First-principles data

TlMgI3 (Pm-3m) by HSE06 under pressure (with r2SCAN's cells and pressures) → HSE06 band gap volume deformation potential -2.31 eV, dE_g/d ln V of the lowest direct gap (HSE06) -3.37 eV
Cs2Se (No. 225) by HSE06 under pressure (with r2SCAN+rVV10's cells and pressures) → HSE06 band gap volume deformation potential -2.07 eV, dE_g/d ln V of the lowest direct gap (HSE06) -3.80 eV
scheelite-type TlTcO4 by HSE06, on r2SCAN's cells → HSE06 band gap volume deformation potential 7.35 eV, dE_g/dP (HSE06) -290.6 meV per GPa
MgSnAsP (No. 24) by HSE06, on r2SCAN+rVV10's cells → HSE06 band gap volume deformation potential -5.35 eV, dE_g/dP (HSE06) 90.1 meV per GPa
ordered RbNa0.5Li0.5Te (No. 115) by HSE06 under pressure (with r2SCAN's cells and pressures) → HSE06 band gap volume deformation potential -3.34 eV, dE_g/d ln V of the lowest direct gap (HSE06) -3.55 eV
LiCu3S2 (No. 4) by HSE06 under pressure (with r2SCAN's cells and pressures) → HSE06 band gap volume deformation potential 2.55 eV, dE_g/d ln V of the lowest direct gap (HSE06) 2.55 eV
Cs2OsO4Cl2 (R3m) by HSE06 under pressure (with r2SCAN+rVV10's cells and pressures) → HSE06 band gap volume deformation potential -1.68 eV, dE_g/d ln V of the lowest direct gap (HSE06) -1.74 eV
KNa2Ag3As2 (No. 166) by HSE06 under pressure (with r2SCAN's cells and pressures) → HSE06 band gap volume deformation potential 2.21 eV, dE_g/d ln V of the lowest direct gap (HSE06) 2.66 eV
cubic RbGeCl3 by HSE06 under pressure (with r2SCAN+rVV10's cells and pressures) → HSE06 band gap volume deformation potential 6.73 eV, dE_g/d ln V of the lowest direct gap (HSE06) 6.73 eV
Cs3AuCl2 (P4/mmm) by HSE06 under pressure (with r2SCAN's cells and pressures) → HSE06 band gap volume deformation potential -0.48 eV, dE_g/d ln V of the lowest direct gap (HSE06) 0.50 eV
RbKSe (No. 62) by HSE06 under pressure (with r2SCAN+rVV10's cells and pressures) → HSE06 band gap volume deformation potential -3.73 eV, dE_g/d ln V of the lowest direct gap (HSE06) -3.73 eV
CsInCl3 (No. 225) by HSE06 under pressure (with r2SCAN+rVV10's cells and pressures) → HSE06 band gap volume deformation potential 6.85 eV, dE_g/d ln V of the lowest direct gap (HSE06) 5.85 eV
Cs4K2(O2)3 (No. 71) by HSE06 under pressure (with r2SCAN's cells and pressures) → HSE06 band gap volume deformation potential -3.01 eV, dE_g/d ln V of the lowest direct gap (HSE06) -3.12 eV
CsBaSb (No. 129) by HSE06 under pressure (with r2SCAN+rVV10's cells and pressures) → HSE06 band gap volume deformation potential -2.55 eV, dE_g/d ln V of the lowest direct gap (HSE06) -2.47 eV
half-Heusler TiPdSn (No. 216) by HSE06 under pressure (with r2SCAN's cells and pressures) → HSE06 band gap volume deformation potential -0.90 eV, dE_g/d ln V of the lowest direct gap (HSE06) -2.47 eV
Ba3AlSb3 (No. 64) by HSE06, on r2SCAN+rVV10's cells → HSE06 band gap volume deformation potential 1.36 eV, dE_g/dP (HSE06) -39.3 meV per GPa
K3Na2Se4I (No. 166) by HSE06 under pressure (with r2SCAN+rVV10's cells and pressures) → HSE06 band gap volume deformation potential -0.33 eV, dE_g/d ln V of the lowest direct gap (HSE06) -0.33 eV
KBaP (No. 216) by HSE06 under pressure (with r2SCAN's cells and pressures) → HSE06 band gap volume deformation potential -2.20 eV, dE_g/d ln V of the lowest direct gap (HSE06) 0.33 eV
CsRbO (No. 62) by HSE06 under pressure (with r2SCAN's cells and pressures) → HSE06 band gap volume deformation potential -4.09 eV, dE_g/d ln V of the lowest direct gap (HSE06) -3.70 eV
Na4SrP2 (No. 166) by HSE06, on r2SCAN's cells → HSE06 band gap volume deformation potential -3.66 eV, dE_g/dP (HSE06) 112.7 meV per GPa
CaSe (No. 194) by HSE06, on r2SCAN's cells → HSE06 band gap volume deformation potential 1.86 eV, dE_g/dP (HSE06) -36.2 meV per GPa
Ruddlesden–Popper Cs2PbBr4 by HSE06, on r2SCAN+rVV10's cells → HSE06 band gap volume deformation potential 2.90 eV, dE_g/dP (HSE06) -169.0 meV per GPa